Crystal, Symmetry, Functional, Formation energy from the elements [eV per atom]
trigonal V2NbTa3N6, P3, DFT (PBE), -1.09